Computed values

[ωB97M-V/SMD//B3LYP-D4] aqueous cleavage of the B-O bond of B(OH)2-OSi(OH)3 (a cluster model of borosilicate glass) by water (helped by acetic acid), 3 further explicit waters, etchant at 1 mol/L, associative path (remark: this method missed its lab check; in ωB97M-V/SMD it lies below a neighboring minimum, so is no barrier from that side): G_rel of the 2nd TS (2 H transfers, T = 25 °C, zero at isolated reactants) = 42.8 kJ/mol
[ωB97M-V/SMD//B3LYP-D4] acid hydrolysis of the Si-N bond in the silicon oxynitride cluster model Si(OSiH₃)₂(NH₂)-NHSiH₃ by aqueous H₃O⁺, 3 further explicit waters, etchant at 1 mol/L, associative path (remark: this method missed its lab check; in ωB97M-V/SMD it lies below a neighboring minimum, so is no barrier from that side): G(TS2) − G(separated reactants) for H transfer at 25 °C = 14.2 kJ/mol
[ωB97M-V/C-PCM//B3LYP-D4] the aqueous cleavage of the Si-N bond of Si(NHSiH3)2(OH)-NHSiH3 (a cluster model of silicon nitride) by H2F3⁻, 3 further explicit waters, etchant at 1 mol/L, associative path (remark: this method missed its lab check; in ωB97M-V/SMD it lies below a neighboring minimum, so is no barrier from that side): G(TS2) − G(separated reactants) for the Si–N bond-breaking step at 25 °C = 14.5 kJ/mol
[r2SCAN-D4/SMD//B3LYP-D4] Ge(OH)₂F–OGe(OH)₃ + H2O (aqueous Ge–O cleavage, GeO₂ cluster model), 3 further explicit waters, in pure water, associative path (remark: this method missed its lab check; in ωB97M-V/SMD it lies below a neighboring minimum, so is no barrier from that side): G(TS2) − G(separated reactants) for H transfer at 25 °C = -16.8 kJ/mol
[ωB97M-V/C-PCM//B3LYP-D4] F⁻-mediated Si–Si scission of SiH₂(OH)-Si(SiH₃)₂GeH₃ (a cluster representing SiGe) in aqueous medium, 3 further explicit waters, etchant at 1 mol/L, associative path (remark: this method missed its lab check; in ωB97M-V/SMD it lies below a neighboring minimum, so is no barrier from that side; the vibrations don't confirm a saddle): ΔG‡ of TS2 (Si–Si scission, 25 °C) measured from the separated reactants = 17.8 kJ/mol
[LC-ωPBE-D3(BJ)/SMD//B3LYP-D4] aqueous cleavage of the Si-O bond of Si(OSiH3)2(CH3)-OSiH3 (a cluster model of a low-k organosilicate) by water (helped by NH4⁺), 3 further explicit waters, etchant at 1 mol/L, associative path (remark: this method missed its lab check; in ωB97M-V/SMD it lies below a neighboring minimum, so is no barrier from that side): G_rel of transition state 2 (H transfer and Si–O bond rupture, 25 °C, zero at the isolated reactants) = 101.0 kJ/mol
[ωB97M-V/C-PCM//B3LYP-D4] aqueous-phase Si–O bond-breaking reaction between H₃PO₄ and Si(OH)₂F-OH, 3 further explicit waters, etchant at 1 mol/L, associative path (remark: this method missed its lab check; in ωB97M-V/SMD it lies below a neighboring minimum, so is no barrier from that side): G(TS2) − G(separated reactants) for H transfer at 25 °C = 19.8 kJ/mol
[ωB97M-V/C-PCM//B3LYP-D4] the aqueous cleavage of the Y-O bond of Y(OH)F(H2O)-OY(OH)2(H2O) (a cluster model of Y2O3) by HF, 3 further explicit waters, etchant at 1 mol/L, a path on which the metal first binds the new group (remark: this method missed its lab check; in ωB97M-V/SMD it lies below a neighboring minimum, so is no barrier from that side; includes the metal's uptake of water; the metal may hold too few waters; forms with a further bridge, which can be much lower, were left out): G_rel of the 2nd TS (2 H transfers, T = 25 °C, zero at isolated reactants) = -122.0 kJ/mol
[r2SCAN-D4/SMD//B3LYP-D4] the aqueous cleavage of the Ti-O bond of Ti(OH)3-OTi(OH)3 (a cluster model of TiO2) by H2SO4, 3 further explicit waters, etchant at 1 mol/L, its parts already together, a path on which the metal first binds the new group (remark: this method missed its lab check; in ωB97M-V/SMD it lies below a neighboring minimum, so is no barrier from that side; includes the metal's uptake of water; the metal may hold too few waters; forms with a further bridge, which can be much lower, were left out): G(TS2) − G(separated reactants) for the Ti–O bond-breaking step at 25 °C = -6.0 kJ/mol
[ωB97M-V/SMD//B3LYP-D4] the aqueous cleavage of the Si-O bond of Si(OH)3-OZr(OH)3 (a cluster model of a silicate of Zr) by acid hydrolysis with H3O⁺, 3 further explicit waters, etchant at 1 mol/L, associative path (remark: this method missed its lab check; in ωB97M-V/SMD it lies below a neighboring minimum, so is no barrier from that side; includes the metal's uptake of water; the metal may hold too few waters; forms with a further bridge, which can be much lower, were left out): G(TS2) − G(separated reactants) for H transfer at 25 °C = 9.2 kJ/mol
[LC-ωPBE-D3(BJ)/SMD//B3LYP-D4] breaking of the Ge-H bond by aqueous HF₂⁻ in germanium modeled as the cluster Ge(GeH₃)F₂-H, 3 further explicit waters, etchant at 1 mol/L, associative path (remark: this method missed its lab check; in ωB97M-V/SMD it lies below a neighboring minimum, so is no barrier from that side): ΔG‡ of TS2 measured from the separated reactants at 25 °C (Ge–F formation with 2 H transfers) = 63.1 kJ/mol
[PBE0-D3(BJ)/SMD//B3LYP-D4] aqueous cleavage of the B-O bond of B(OH)2-OSi(OH)3 (a cluster model of borosilicate glass) by acetic acid, 3 further explicit waters, etchant at 1 mol/L, associative path (remark: this method missed its lab check; in ωB97M-V/SMD it lies below a neighboring minimum, so is no barrier from that side): G(TS2) − G(separated reactants) for H transfer at 25 °C = 49.0 kJ/mol
[PBE0-D3(BJ)/SMD//B3LYP-D4] aqueous-phase Si–O bond scission in the SiO₂ cluster model Si(OSiH₃)₂(OH)-OSiH₃ by HF in the presence of HCl, 3 further explicit waters, etchant at 1 mol/L, its parts already together, associative path (remark: this method missed its lab check; in ωB97M-V/SMD it lies below a neighboring minimum, so is no barrier from that side): G(TS2) − G(separated reactants) for H transfer at 25 °C = 47.3 kJ/mol
[PBE0-D3(BJ)/SMD//B3LYP-D4] aqueous-phase scission of the silicon–germanium bond in SiH₂(GeH₃)-GeH₃ (a molecular model for SiGe) by the OH⁻ ion, 3 further explicit waters, etchant at 1 mol/L, associative path (remark: this method missed its lab check; no saddle was found, so a constrained structure stands in for it; in ωB97M-V/SMD it lies below a neighboring minimum, so is no barrier from that side): G(TS2) − G(separated reactants) for the Si–Ge bond-breaking step at 25 °C = 40.8 kJ/mol
[LC-ωPBE-D3(BJ)/SMD//B3LYP-D4] the aqueous cleavage of the Si-O bond of Si(CH3)(OH)2-OSiH3 (a cluster model of a low-k organosilicate) by HCl, 3 further explicit waters, etchant at 1 mol/L, its parts already together, associative path (remark: this method missed its lab check; in ωB97M-V/SMD it lies below a neighboring minimum, so is no barrier from that side): G(TS2) − G(separated reactants) for the Si–O bond-breaking step at 25 °C = 84.2 kJ/mol
[PBE0-D3(BJ)/SMD//B3LYP-D4] breaking of the Sn-O bond in a cluster model of SnO₂, Sn(OH)₃-OSn(OH)₃, on reaction with H₂SO₄ in the aqueous phase, 3 further explicit waters, etchant at 1 mol/L, its parts already together, a path on which the metal first binds the new group (remark: this method missed its lab check; in ωB97M-V/SMD it lies below a neighboring minimum, so is no barrier from that side; includes the metal's uptake of water; the metal may hold too few waters; forms with a further bridge, which can be much lower, were left out): G(TS2) − G(separated reactants) for H transfer at 25 °C = -81.4 kJ/mol